Computed values

Task: estimate the DFT (PBEsol) result for monoclinic In5P3As2 [C2, #5].
Answer: B_0 62 GPa

Q: What does DFT (PBEsol) give for a (10-10)-oriented surface of rhombohedral MgY3N [R-3c, #167] (5.9 Å thick)?
A: The E_surf is 1.24 J/m².

Task: estimate the DFT (PBEsol) result for a neutral Al vacancy in Ga3AlAsSb3 [P1] (32-atom cell).
Answer: computed energy gap between occupied and unoccupied states 0.000 eV

Q: What does r2SCAN meta-GGA give for tetragonal Sc4SiSe3 [I4/mmm, #139]?
A: The computed band-gap energy is 0.00 eV.